Simulation summary

| Formula | System | Theory | Remark | Core-level Hf 4f7/2 binding energy (from the vacuum level of the adsorbate-free surface, calibrated to one measured line) [eV] |
|---|---|---|---|---|
| hydroxylated α-Al₂O₃(0001) surface with 15.3 bridging OH groups per nm² | Hf atom (in C13H17HfO; bonded to O and 6 C, and to 3 O of the surface) of the adsorbed product of the step O-H* + Hf(MeCp)2Me(OMe) → O-Hf(MeCp)2(OMe)* + CH4, coverage 0.73 per nm² | PBEsol ΔSCF on r²SCAN+rVV10 geometries | its lab check passed, but had no case like this; its calibration, in a metal, may not carry over; the product may have lower forms; less sure for a transition metal in a compound | 19.75 |